- ScCu4Au (F-43m): PBEsol+SOC mean density of states in a window of roughly ±0.2 eV centred on EF 0.557 states/eV per atom
- HfTi2AlC4 (Pmmm): r²SCAN D_calc 6.772 g cm⁻³, average nearest-neighbor distance 2.172 Å, cell length a 3.117 Å, b-axis lattice constant 4.462 Å, unit-cell edge length c 6.156 Å, mean distance between the titanium site and the 6 closest atoms 2.204 Å
- Sc2InAlN4 (P4mm), +2.25% biaxial strain in the (001) plane: HSE06 volume per atom 11 Å3/atom
- YSc2InN (P4/mmm): PET-OMAD-S (machine-learned potential) volume per atom 19 Å3/atom